We ran PBE0-D3(BJ) on the gas-phase reaction [CaBr2]2 → 2 CaBr2 (remark: not checked against measurements) and found that its dissociation enthalpy at 298 K is 207.2 kJ/mol and its reaction entropy at 298 K and 1 bar is 159 J/(mol K).